First-principles data

Formula & Space group & Method & Lowest zone-center optical phonon frequency (negative if imaginary) [cm^-1] \\
\hline
FeCo5Ga4 intermetallic & P4/mmm, #123 & PBEsol & 83.08 \\